- CaLuPt in Cmcm: r²SCAN+rVV10 density 8.26 g/cm3, decomposition energy ΔEd (compound minus competing phases) 85 meV/atom, cohesive energy (E_coh) 5.15 eV per atom, total density of states (TDOS) at EF 0.65 per eV per atom
- YOs₂B₂ in Fddd, no. 70: r2SCAN density 11.21 g/cm3, decomposition energy ΔEd (compound minus competing phases) -44 meV/atom, cohesive energy (E_coh) 7.05 eV per atom, total density of states (TDOS) at EF 0.30 per eV per atom